{"compound": "(1 0 0)-oriented TaRu surface", "space_group": "Cmmm", "system": "12.2 Å film", "method": "PET-OMat-S (machine-learned potential)", "γ_surf [J/m^2]": 2.75}